Simulation summary

DFT (r2SCAN) run on MgLa₂Ni₄Ge₃ (P4̄m2, No. 115), neutral missing germanium atom (v(Ge)) (4-fold site), 30 atoms per supercell, pure elements as reference finished: formation energy E_f = 3.31 eV
PET-OMat-S (machine-learned potential) run on Hf₅TiN₅ (C2/m, No. 12), neutral missing nitrogen atom (v(N)) (site 3 of 3), 33 atoms per supercell, pure elements as reference finished: formation energy E_f = 3.35 eV
r2SCAN+SOC run on Au₇CuSn₈ (P3̄m1, No. 164), neutral missing gold atom (v(Au)) (site 2 of 4), 48 atoms per supercell, pure elements as reference (remark: doubtful: it includes the strain energy of another functional's geometry) finished: formation energy E_f = 0.89 eV
hybrid DFT (HSE06) run on Al₅P₄Sb (Cm, No. 8), neutral phosphorus self-interstitial (Pᵢ), 30 atoms per supercell, pure elements as reference (remark: doubtful: it includes the strain energy of another functional's geometry) finished: formation energy E_f = 3.04 eV
rVV10 run on AlBNP (R3m, No. 160), neutral missing boron atom (v(B)), 64 atoms per supercell, pure elements as reference finished: formation energy E_f = 3.15 eV
hybrid DFT (HSE06) run on AuCu₆Sn₅ (P6̄m2, No. 187), neutral missing copper atom (v(Cu)) (site 2 of 3), 36 atoms per supercell, pure elements as reference (remark: doubtful: it includes the strain energy of another functional's geometry) finished: formation energy E_f = 0.51 eV
optB88-vdW run on In₆GaSb₇ (P1, No. 1), neutral missing antimony atom (v(Sb)) (site 1 of 7), 28 atoms per supercell, pure elements as reference (remark: doubtful: it includes the strain energy of another functional's geometry) finished: formation energy E_f = 1.63 eV
SevenNet-0 (machine-learned potential) run on Sc6Ag5Cu (Immm), neutral Ag vacancy (next to 6 Ag and 8 Sc), 24-atom cell, from the pure elements finished: formation energy E_f = 1.12 eV
r2SCAN+D3(BJ) run on Y2Sc3GaN6 (C2/m), neutral Sc vacancy (site 1 of 2), 36-atom cell, from the pure elements (remark: doubtful: it includes the strain energy of another functional's geometry) finished: formation energy E_f = 8.89 eV
DFT (LDA) run on InGa6Sb7 (P1), neutral Ga vacancy (site 3 of 6), 28-atom cell, from the pure elements (remark: doubtful: it includes the strain energy of another functional's geometry) finished: formation energy E_f = 2.30 eV
DFT (LDA) run on CaZn2Sn2 (P4/nmm), neutral Zn vacancy (5-fold site), 30-atom cell, from the pure elements (remark: doubtful: it includes the strain energy of another functional's geometry) finished: formation energy E_f = 0.06 eV
DFT (r2SCAN) run on Al₂O₃ (Cm, No. 8), neutral missing aluminum atom (v(Al)), 30-atom supercell, O-rich conditions finished: formation energy E_f = 5.53 eV
DFT (PBEsol) run on BaCuBiAs (P4/nmm), neutral As-on-Cu antisite, 32-atom cell, from the pure elements finished: formation energy E_f = 0.54 eV
hybrid DFT (HSE06) run on PtZn₂Al (P6₃/mmc, No. 194), neutral missing aluminum atom (v(Al)), 32 atoms per supercell, pure elements as reference (remark: doubtful: it includes the strain energy of another functional's geometry) finished: formation energy E_f = 1.92 eV
OFR2 run on Ti2TaNbC4 (Pmmm), neutral Ti vacancy, 32-atom cell, from the pure elements (remark: doubtful: it includes the strain energy of another functional's geometry) finished: formation energy E_f = 6.32 eV
MS-B86bl run on La₂Rh₃ZnP₄ (P4̄m2, No. 115), neutral missing phosphorus atom (v(P)) (site 2 of 3), 30 atoms per supercell, pure elements as reference (remark: doubtful: it includes the strain energy of another functional's geometry) finished: formation energy E_f = 1.88 eV
optB88-vdW run on Ti₃Si₅C₈ (Pm, No. 6), neutral missing titanium atom (v(Ti)) (site 1 of 3), 32 atoms per supercell, pure elements as reference (remark: doubtful: it includes the strain energy of another functional's geometry) finished: formation energy E_f = 3.44 eV
MACE-MPA-0 (machine-learned potential) run on Hf₆VSb₂ (P31m, No. 157), neutral missing antimony atom (Va(Sb)), 27 atoms per supercell, pure elements as reference finished: formation energy E_f = 3.38 eV
DFT (PBEsol) run on Mn₃Si₂Te₆ (P3̄1c, No. 163), neutral missing manganese atom (v(Mn)) (site 2 of 2), 44 atoms per supercell, pure elements as reference (remark: not the ground state) finished: formation energy E_f = -0.25 eV
DFT (r2SCAN) run on La₂Pt₄Ga₃Al (P4̄m2, No. 115), neutral missing platinum atom (v(Pt)) (site 2 of 3), 30 atoms per supercell, pure elements as reference finished: formation energy E_f = 1.66 eV
hybrid DFT (HSE06) run on Zn₄S₃Se (Cm, No. 8), neutral missing sulfur atom (v(S)) (site 5 of 6), 32 atoms per supercell, pure elements as reference finished: formation energy E_f = 3.99 eV
hybrid DFT (HSE06) run on Cu5AlP (P4/mmm), neutral Cu vacancy (12-fold site), 28-atom cell, from the pure elements (remark: doubtful: it includes the strain energy of another functional's geometry) finished: formation energy E_f = 0.83 eV
DFT (PBEsol) run on RbCaCl₃ (R3c, No. 161), neutral calcium-on-rubidium antisite defect (Ca(Rb)), 40 atoms per supercell, pure elements as reference finished: formation energy E_f = 1.68 eV
DFT (r2SCAN) run on La5Ir2Sb (Fmmm), neutral Sb vacancy, 32-atom cell, from the pure elements finished: formation energy E_f = 3.70 eV